{"formula": "BaSrCa2Sb2O", "sg": "#107", "xc": "r2SCAN+rVV10", "rms atomic displacement of barium per Cartesian direction at 0 K [Å]": 0.039, "rms atomic displacement of strontium per Cartesian direction at 0 K [Å]": 0.045, "rms atomic displacement of calcium per Cartesian direction at 0 K [Å]": 0.051, "rms atomic displacement of antimony per Cartesian direction at 0 K [Å]": 0.039, "rms atomic displacement of oxygen per Cartesian direction at 0 K [Å]": 0.064}
{"formula": "ZnGaON", "sg": "#26", "xc": "r2SCAN", "rms atomic displacement of zinc per Cartesian direction at 0 K [Å]": 0.041, "rms atomic displacement of gallium per Cartesian direction at 0 K [Å]": 0.037, "rms atomic displacement of oxygen per Cartesian direction at 0 K [Å]": 0.052, "rms atomic displacement of nitrogen per Cartesian direction at 0 K [Å]": 0.050}
{"formula": "CaTi5O11", "sg": "#62", "xc": "r2SCAN", "rms atomic displacement of calcium per Cartesian direction at 0 K [Å]": 0.052, "rms atomic displacement of titanium per Cartesian direction at 0 K [Å]": 0.039, "rms atomic displacement of oxygen per Cartesian direction at 0 K [Å]": 0.058}
{"formula": "PtAlO4", "sg": "#109", "xc": "r2SCAN", "rms atomic displacement of platinum per Cartesian direction at 0 K [Å]": 0.023, "rms atomic displacement of aluminum per Cartesian direction at 0 K [Å]": 0.043, "rms atomic displacement of oxygen per Cartesian direction at 0 K [Å]": 0.049}